Computed values

With harmonic transition-state theory on rev-vdW-DF2, we obtain for the reaction Mo(Cp)* + H* → Mo* + CpH* on Mo(110) (remark: this method missed its lab check on barriers; the saddle is only one stage's, and another may be higher; the barrier may be far too high, as the path may not begin at the reactant's lowest pose; DFT didn't follow the whole path) a log10 of the forward rate coefficient in s⁻¹ per surface site at 200 °C, for unit coverages of the reactants of 2.1, a log10 of the forward rate coefficient in s⁻¹ per surface site at 300 °C, for unit coverages of the reactants of 3.9, a log10 of the forward rate coefficient in s⁻¹ per surface site at 400 °C, for unit coverages of the reactants of 5.2 and a log10 of the reverse rate coefficient in s⁻¹ per surface site at 300 °C, for unit coverages of the reacting species of 10.8.
Calculations on the reaction Ru(dmpd)* + O* → Ru* + CH3C(CH2)CHC(CH3)CH2O* on Ru(0001) (dmpd: 2,4-dimethylpentadienyl) with harmonic transition-state theory on rev-vdW-DF2 (remark: this method missed its lab check on barriers; the saddle is only one stage's, and another may be higher; DFT didn't follow the whole path; the saddle is mainly another motion than the bond's breaking) yield a log10 of the forward rate coefficient in s⁻¹ per surface site at 200 °C, for unit coverages of the reactants of -12.9, a log10 of the forward rate coefficient in s⁻¹ per surface site at 300 °C, for unit coverages of the reactants of -8.5, a log10 of the forward rate coefficient in s⁻¹ per surface site at 400 °C, for unit coverages of the reactants of -5.4 and a log10 of the reverse rate coefficient in s⁻¹ per surface site at 300 °C, for unit coverages of the reacting species of -0.5.